Simulation summary

Within SCAN, KLaSn₂O₆ (P4/mmm) (remark: doubtful) is found to have a hole mass (harmonic mean over directions) of 1.994 m_e. Within optB88-vdW, Ba2YInAg2S2Se4 (C2/m) is found to have a hole mass (harmonic mean over directions) of 0.466 m_e. Within r2SCAN+rVV10, BaCaMnO₄ (I4mm) (uniaxial strain ∥ [001]: +1.5%) (remark: doubtful) is found to have a hole mass (harmonic mean over directions) of 1.392 m_e. CdTiO₃ (cadmium titanate) (I4/mcm) was studied in r²SCAN (remark: doubtful), where its hole mass (harmonic mean over directions) equals 1.827 m_e. Within r2SCAN+rVV10, C₆H₁₈Cr₂N₁₂ (R-3) (uniaxial strain ∥ [1-100]: -1.6%) (remark: doubtful) is found to have a hole mass (harmonic mean over directions) of 6.154 m_e. HP1-silicon disulfide (P2₁/c) (uniaxial strain ∥ [001]: -3.6%) was studied in BEEF-vdW, where its hole mass (harmonic mean over directions) equals 1.753 m_e, its energy relative to the unstrained cell equals 5.258 meV/atom and its uniaxial stress, positive in tension equals -1.704 GPa. NaSnAs (P6₃mc) was studied in r²SCAN, where its hole mass (harmonic mean over directions) equals 0.349 m_e. Within r2SCAN+D3(BJ), C₁₃H₁₀N₄Te₅ (C2) (+1.5% biaxial (010) strain at constant perpendicular cell length) is found to have a hole mass (harmonic mean over directions) of 1.213 m_e.